Computed values

compound	symmetry	method	remark	atomic volume [A^3/atom]
In5GaN5Sb	P3m1	PET-MAD-S 1.6 (machine-learned potential)	-	17.5
K$_{2}$PdF$_{4}$ (potassium tetrafluoropalladate(II))	#139	PW91	-	17.8
SrCaFeNbO₆	F4̄3m	CHGNet 0.3.0 (machine-learned potential)	not the ground state	12.8
HfSi$_{3}$O$_{8}$	#10	SevenNet-l3i5 (machine-learned potential)	-	9.1